First-principles data

| Crystal | System | Functional | Remark | Al–O distance (attacked atom to leaving atom) [angstrom] | Distance from the molecule-derived attacking H to the attacked Al site [angstrom] | Distance d(H–H) between the molecule's attacking atom and the atom being transferred [angstrom] | Distance d(O–H) between the leaving and transferred atoms [angstrom] |
|---|---|---|---|---|---|---|---|
| amorphous Zr2Al2O7 | reaction Al-O + H2 → Al-H + H-O of one molecule with one Al-O bond, at one 1.86 Å bond picked for a low transition state, with the attacked Al bonded to 5 O, and the leaving O to 2 Al and 2 Zr at angles of 90°, 132° and 140° to the bond, at the transition state | r2SCAN+rVV10 | a learned potential made the glass | 2.52 | 1.79 | 0.81 | 1.55 |